DFT results

clean Si(100)-p(2×2) with buckled dimers, Cl atom (bonded to Si; one of 2 alike) of intact adsorbed SiCl2, adsorption density 0.85 nm⁻²
functional: r2SCAN ΔSCF on r2SCAN+rVV10 geometries
remark: its lab check passed, but had no case like this; at best metastable, as a reacted form is lower
core-level Cl 2p3/2 binding energy (from the vacuum level of the adsorbate-free surface, calibrated to one measured line): 204.42 eV

alpha-quartz silicon dioxide (P3₂21), F_O–Al_Si complex, charge +1, spin 1/2, about C1 symmetry, nucleus: Si with 4 O at 1.60 to 1.63 Å, 3.65 Å from the atom with the most spin
functional: DFT-HSE06
remark: HSE06, which gave the structure, may spread the hole too far; the isotropic part lacks core polarization
principal ²⁹Si hyperfine value (smallest in size): 12.7 MHz
principal ²⁹Si hyperfine value (middle in size): 13.9 MHz
principal ²⁹Si hyperfine value (largest in size): 14.2 MHz

amorphous oxide of In and Zn in the atomic ratio 1:2, O atom (bonded to 4 Zn; 2.81 Å from the defect) at interstitial H (charge -1; as H on metal; nearest metals Zn at 1.6 Å, Zn at 1.8 Å, Zn at 2.3 Å, Zn at 3.1 Å and In at 3.3 Å)
functional: HSE06 on r2SCAN geometries
remark: such values missed their lab check; a learned potential made the glass; usually not the lowest form at this charge; includes a lasting rearrangement of the glass
quadrupole coupling C_Q of ¹⁷O: 1.90 MHz

amorphous In-Ga-Zn oxide (In:Ga:Zn = 2:1:1), In atom (neighbours O at 2.05, 2.11, 2.16, 2.17 and 2.18 Å; nearest metal Zn at 3.06 Å; 2.52 Å from the defect) at interstitial H (charge +1; as a hydroxyl; nearest metals In at 2.5 Å, Ga at 2.7 Å, In at 2.7 Å, In at 2.8 Å and In at 3.1 Å)
functional: LAK on r2SCAN geometries
remark: such values missed their lab check, which had only other elements; a learned potential made the glass; the sign means little, as η is near 1
quadrupole coupling C_Q of ¹¹⁵In: 299 MHz
field-gradient asymmetry η: 0.90

N + Zn system (two neutral atoms in free space), state: lowest found, energy reference: free atoms
functional: scalar-relativistic CCSD(T)
remark: not checked against measurements
interaction energy (0.9 Å apart): 48.32 eV
interaction energy (1 Å apart): 30.20 eV
interaction energy (1.1 Å apart): 18.71 eV
interaction energy (1.2 Å apart): 11.18 eV
interaction energy (1.3 Å apart): 6.494 eV
interaction energy (1.4 Å apart): 3.647 eV

an isolated pair of neutral Zn and Y atoms, lowest electronic state found, spin-unrestricted
functional: scalar-relativistic r2SCAN
net number of unpaired spins (0.6 Å apart): 5
net number of unpaired spins (0.7 Å apart): 3
net number of unpaired spins (0.8 Å apart): 3
net number of unpaired spins (0.9 Å apart): 3
net number of unpaired spins (1 Å apart): 3
net number of unpaired spins (1.1 Å apart): 3

Sc at the Σ = 9 (221)[1-10] symmetric tilt grain boundary in fcc Cu, with 1.3 solute atoms per square nanometre
functional: RPBE
remark: the same calculation in r2SCAN missed its lab check
segregation energy from its most stable site in bulk Cu (negative if bound) (most stable site): -0.51 eV

clean Ge₀.₈₇₅Sn₀.₁₂₅(001)-(2×1) with ain-plane = a_Ge (ε = −1.9%), reaction SiH2Cl2(g) → SiHCl2* + H* (dissociative adsorption) at the two atoms of one dimer (bare Ge and bare Ge), cell cross-section 2.56 nm² parallel to the surface
functional: r2SCAN+rVV10
remark: one random arrangement of the alloy
length of the new Si-Ge bond in the product: 2.36 Å
length of the new H-Ge bond in the product: 1.54 Å